Calculated properties

| crystal | space group | functional | formation energy per atom [eV per atom] | expt. |
|---|---|---|---|---|
| orthorhombic Na3AlP2 (sodium aluminum phosphide) | Ibam | r2SCAN meta-GGA | -0.66 | - |
| triclinic InSe3 (indium selenide) | P1 | r2SCAN+rVV10 | -0.36 | - |
| SnGe3O8 | Immm | r2SCAN meta-GGA | -1.79 | - |
| monoclinic Ca2V2O7 (calcium vanadium oxide) | C2/m | r2SCAN meta-GGA | -3.02 | Ca2V2O7 (P-1): formation enthalpy -3083.4 kJ/mol (298 K) |